When the reaction C6H4N3* + H2O → benzotriazole + OH* at a full inhibitor layer of benzotriazole (bound by benzotriazole + OH* → C6H4N3* + H2O; 2.1 per nm²) on a-SiO2 with an OH site density of 4.1 sites/nm² (1.45 nm² supercell, gas pressure 10 Pa) is calculated with transition-state theory on ωB97M-V//r²SCAN+rVV10 (remark: r2SCAN+rVV10 missed its lab check on layers' densities and losses; a higher saddle may lie on the way; one patch of a glass that a learned potential made; the slab has a lower form), the log10 of the net turnover frequency in s⁻¹ at 150 °C, neglecting competing reactions is -0.4, the log10 of the net turnover frequency in s⁻¹ at 250 °C, neglecting competing reactions is -0.2, the log10 of the net turnover frequency in s⁻¹ at 350 °C, neglecting competing reactions is -0.1 and the log10 of the net turnover frequency in s⁻¹ at 450 °C, neglecting competing reactions is 0.0.